## spinel zinc thiochromite, -1.5% uniaxial strain parallel to [001]
PET-OMat-S (machine-learned potential) results
energy relative to the unstrained cell: 0.941 meV/atom
uniaxial stress, positive in tension: -1.143 GPa

## SiGe7 [P-43m, no. 215], +1.6% biaxial strain parallel to (111), zero out-of-plane strain
DFT (PBEsol) results
energy relative to the unstrained cell: 6.233 meV/atom
mean in-plane stress, positive in tension: 2.592 GPa

## sanmartinite (zinc tungsten oxide), +2% uniaxial strain parallel to [010]
SevenNet-l3i5+D3(BJ) (machine-learned potential) results
energy relative to the unstrained cell: 1.799 meV/atom
uniaxial stress, positive in tension: 2.517 GPa

## Sn2Ge3SiN8 [Cm, no. 8], (001) biaxial strain, ε = +1%
r2SCAN meta-GGA results
energy relative to the unstrained cell: 3.668 meV/atom
mean in-plane stress, positive in tension: 5.276 GPa

## SnSi2O6 [C2, no. 5], (001) biaxial strain, ε = -2.4%
rigid-ion Morse (force field) results
remark: doubtful: it relaxed to a cell whose proportions differ from the given one's by over 8%
energy relative to the unstrained cell: 3.292 meV/atom
mean in-plane stress, positive in tension: -1.513 GPa

## InGaSeTe [R3m, no. 160], (0001) biaxial strain, ε = +1.5%
DFT-LDA results
energy relative to the unstrained cell: 3.339 meV/atom
mean in-plane stress, positive in tension: 1.236 GPa

## WMoS2Se2 [Cm], -0.8% uniaxial strain along [010]
GFN1-xTB (tight binding) results
energy relative to the unstrained cell: 0.594 meV/atom
uniaxial stress, positive in tension: -1.312 GPa

## TiNbRu4Al2 [R-3m, no. 166], +1% biaxial strain parallel to (0001), zero out-of-plane strain
PET-OMat-S (machine-learned potential) results
energy relative to the unstrained cell: 4.274 meV/atom
mean in-plane stress, positive in tension: 4.629 GPa

## Ga2AlAsSb2 [P3m1], +0.5% biaxial strain in the (0001) plane
r2SCAN meta-GGA results
energy relative to the unstrained cell: 0.544 meV/atom
mean in-plane stress, positive in tension: 0.640 GPa

## niobium(IV) sulfide, nanosheet, in-plane uniaxial ε = +1.5%, ⊥ shortest lattice translation
PET-OMAD-S (machine-learned potential) results
energy relative to the unstrained cell: 1.757 meV/atom
uniaxial stress, positive in tension: 1.108 N/m

## AuCuSn2 [Pmma], +1.5% uniaxial strain along [010]
SevenNet-0 (machine-learned potential) results
energy relative to the unstrained cell: 0.432 meV/atom
uniaxial stress, positive in tension: 0.434 GPa

## HfZrCN [P-6m2, no. 187], -3% biaxial strain parallel to (0001), zero out-of-plane strain
DFT (PBEsol) results
remark: doubtful: it includes the strain energy of another functional's geometry
energy relative to the unstrained cell: 12.34 meV/atom

## PbSnS2 [R-3m, no. 166], (11-20) biaxial strain, ε = +0.5%
DFT (PBEsol) results
energy relative to the unstrained cell: 0.385 meV/atom
mean in-plane stress, positive in tension: 0.550 GPa

## In7P4As3 [Cm, no. 8], (001) biaxial strain, ε = -1.2%
DFT (PBEsol) results
energy relative to the unstrained cell: 3.341 meV/atom
mean in-plane stress, positive in tension: -1.509 GPa

## CoV2RuO6 [R3], -1% biaxial strain in the (0001) plane
MACE-MPA-0 (machine-learned potential) results
energy relative to the unstrained cell: 1.529 meV/atom
mean in-plane stress, positive in tension: -2.355 GPa

## C2Si [P3m1, no. 156], -3.6% biaxial strain parallel to (0001), zero out-of-plane strain
CHGNet 0.3.0 (machine-learned potential) results
energy relative to the unstrained cell: 39.01 meV/atom
mean in-plane stress, positive in tension: -20.57 GPa